First-principles data

An O atom (bonded to 2 In, 1 Ga and 1 Zn; 3.90 Å from the defect) at interstitial H (charge -1; as H on metal; nearest metals In at 1.8 Å, Ga at 2.8 Å, In at 3.1 Å, In at 3.1 Å and Zn at 3.2 Å) in amorphous InGaZnO4 of low density (4.75 g/cm³) was studied in r2SCAN (remark: not checked against measurements; a learned potential made the glass; usually not the lowest form at this charge; without the cell's charged background, about 0.2 eV higher per unit of positive charge; with the core hole its sign may differ), where its initial-state O 1s core-level binding energy shift relative to the O average in the defect-free film equals 0.39 eV and its O 1s binding energy shift in the initial-state approximation, relative to the same atom without the defect equals -0.05 eV.